First-principles data

3C-SiC [F-43m], Rh on Si's site, 3C polytype, charge 0, spin 1/2, about C3v symmetry, nucleus: C with 4 Si at 1.88 to 1.89 Å, 4.78 Å from the atom with the most spin, mean of 3 alike | HSE06 | A_iso(¹³C) 18.6 MHz | dipolar ¹³C hyperfine coupling constant T (A∥ = a_iso + 2T) 1.18 MHz | spin density integrated over the atom's Voronoi cell 0.013 electrons | net s-electron spin within the atom's projector augmented-wave sphere 0.003 electrons | p-orbital spin population in the atom's PAW sphere 0.006 electrons